First-principles data

PBE+D3(BJ) gives ordered W₀.₅Mo₀.₅SSe in Cm a directionally averaged hole effective mass (harmonic mean) of 0.767 mₑ.